DFT results

When a sheet of HfPtSe10 is calculated with PBE, the density of states within about 0.2 eV of the Fermi energy is 0.353 states/eV per atom.
We ran PBE on FeNi3B2 (space group Fmm2) (+1.5% biaxial strain in the (100) plane) and found that its density of states within about 0.2 eV of the Fermi energy is 0.804 states/eV per atom, its degree of spin polarisation around EF is -29.24 %, its maximum local spin moment is 2.009 μ_B, its energy relative to the unstrained structure is 4.718 meV per atom and its average of the two in-plane principal stresses (tension taken as positive) is 5.501 GPa.
We ran rev-vdW-DF2 on Pt3Se4Te2 (space group P3m1) (+1% biaxial strain in the (0001) plane) and found that its density of states within about 0.2 eV of the Fermi energy is 0.345 states/eV per atom, its energy relative to the unstrained structure is 2.167 meV per atom and its average of the two in-plane principal stresses (tension taken as positive) is 1.591 GPa.
We ran r²SCAN on Mo1 Si6 Ta1 V1 (space group P2) (+1.2% biaxial strain parallel to (001)) and found that its density of states within about 0.2 eV of the Fermi energy is 0.395 states/eV per atom.